crystal & space group & theory & remark & E$_f$ [eV per atom] \\
\hline
NbZrSi$_2$O$_8$ & I-4m2, tetragonal & SevenNet-0 (machine-learned potential) & - & -2.83 \\
Er$_2$Mn$_6$P$_3$ & I4$_1$/amd, tetragonal & PBE & - & -0.57 \\
Mn$_2$CoPdSb$_2$ & R3m, rhombohedral & PBEsol & doubtful: it includes the strain energy of another functional's geometry & -0.13 \\
B2NSb & P-6m2 & LDA & - & 1.48 \\
AuCuZn$_2$Si$_2$ & F222, orthorhombic & vdW-DF & - & 0.20 \\
Ga$_2$Se$_2$Te & R3m, rhombohedral & PBE+D3(BJ) & - & -0.34 \\
Pb2InPO6 & Pmm2 & PBE & doubtful: it includes the strain energy of another functional's geometry & -1.44 \\
Co$_3$NiFe$_8$ & Pm-3m, cubic & PET-OMat-S (machine-learned potential) & - & 0.48 \\
TlAlPAs & Pmm2 & PET-OMat-S (machine-learned potential) & - & -0.16 \\
Tm$_2$MnB$_4$ & Ibam, orthorhombic & PBE & - & 0.03 \\
Pb2ZrSnO6 & P4/mmm & LDA & - & -2.20 \\
ordered GaP$_{0.8}$As$_{0.2}$ & Imm2, orthorhombic & PET-OMat-S+D3(BJ) (machine-learned potential) & - & -0.38 \\